Computed values

## cubic UZr3C4 (Pm-3m, #221)
r²SCAN results
theoretical density: 8.45 g/cm³
cohesive energy of the solid: 7.41 eV atom⁻¹
density of states at the Fermi level: 0.551 per eV per atom

## hexagonal LiAuSn (P63/mmc, #194)
r²SCAN results
theoretical density: 9.24 g/cm³
E_compound − E_competing phases: 0 meV per atom
cohesive energy of the solid: 3.18 eV atom⁻¹
density of states at the Fermi level: 0.25 per eV per atom

## Mg2Rh4PdB2As (P4/mbm)
r²SCAN results
theoretical density: 8.46 g/cm³
E_compound − E_competing phases: 52 meV per atom
cohesive energy of the solid: 5.01 eV atom⁻¹
density of states at the Fermi level: 0.51 per eV per atom

## monoclinic OsSbS (P21/c, #14)
r²SCAN results
theoretical density: 10.19 g/cm³
E_compound − E_competing phases: -55 meV per atom
cohesive energy of the solid: 4.83 eV atom⁻¹
observed: density = 10.35 g/cm³ (arsenopyrite type, 298 K, X-ray density)